First-principles data

reaction Zr(MeCp)(CH3)* → Zr(MeCp)* + CH3* on Si-terminated ZrSi2(021) (axes c < a < b); rev-vdW-DF2; Zr–C distance in the transition state, breaking bond 3.22 Å; ν<sub>imag</sub> of the transition state (magnitude, slab frozen) 46 cm⁻¹; total net Bader charge of the adsorbed species in the TS geometry 0.26 e; ΔE<sub>ZPE</sub>‡ for the forward reaction 0.01 eV